1. MoO(OH)Br2 on the Mo/Si-terminated (110) surface of tetragonal MoSi2: rev-vdW-DF2 (remark: this method missed its lab check) formation energy ΔE_f with respect to solid molybdenum and gaseous HBr, H2O and H2 -4.85 eV